First-principles data

Within PBEsol, Pd3TeSe5 (space group R3) is found to have a calculated band gap of 0.0 eV. Ru2IrO6 (space group P-3m1) was studied in PBEsol+DMFT, where its calculated band gap equals 0.0 eV.